DFT results

Compound & Symmetry & Functional & Remark & Formation energy [eV per atom] \\
\hline
MgHf$_{5}$ & P$\bar{6}$2m & MACE-MPA-0 (machine-learned potential) & - & 0.05 \\
BeSiSb$_{2}$ & Amm2 & HSE & doubtful: the cell isn't fully relaxed & 0.08 \\
Mg$_{3}$Si$_{2}$GeP$_{6}$ & C2 & r²SCAN & - & -0.40 \\
RbVBr6 & F-43m & r²SCAN & - & -1.21 \\
PdCu$_{3}$Au$_{3}$In$_{5}$ & P3m1 & r²SCAN & - & -0.09 \\
ordered HgS$_{0.4}$Se$_{0.2}$Te$_{0.4}$ & C2/m & r²SCAN & doubtful & -0.06 \\
Mg3LiAg2 & P4/mmm & WC & - & -0.21 \\
ordered Cs$_{0.5}$Li$_{0.5}$Te$_{0.5}$Se$_{0.5}$ & P3m1 & GGA-PBEsol & - & -0.72 \\
Ge$_{2}$SnO$_{4}$ & C2/m & MACE-MPA-0 (machine-learned potential) & - & -1.52 \\
CIAs & Pmmn & PET-OMat-S+D3(BJ) (machine-learned potential) & - & 1.07 \\
ordered In$_{0.2}$Ga$_{0.8}$P$_{0.4}$As$_{0.6}$ & Imm2 & GGA-PBEsol & - & -0.30 \\
ScZrFeGe$_{2}$ & C2/m & GAM & - & -0.43 \\